gas-phase dissociative electron attachment e⁻ + InHMe2 → InMe2 + H⁻ / B2GP-PLYP-D3(BJ)//ωB97X-D3(BJ) (remark: not checked against measurements) / thermochemical onset at 0 K: 2.40 eV
TiN(111) with a complete O monolayer at the would-be N positions and 1/3 ML of H bound to O, C atom (in C4H12N, which has no bond to the surface; bonded to 2 H, N and C) of reacted BuNH2 (turned into C4H12N (with H from the slab, with no bond to the surface)), 1.08 nm⁻² coverage / RPBE ΔSCF on r2SCAN+rVV10 geometries (remark: not checked against measurements; an idealized termination; other products may be lower; a charge-transfer final state, so the main line may lie higher) / core-level C 1s binding-energy shift (relative to C bonded to 2 H, N and C in gaseous BuNH2, after adding the adsorbate-free surface's work function): 0.05 eV